Simulation summary

| Compound | Space group | Theory | Result |
|---|---|---|---|
| AgIn₂SnBi | P3m1 | PBEsol | mean atomic volume 26.8 Å3/atom |
| MoCu | P4/mmm | v2-sregTM | near-Fermi-level density of states (DOS, window half-width ≈ 0.2 eV) 0.704 states/eV per atom; average Fermi velocity 5.717 10⁵ m/s |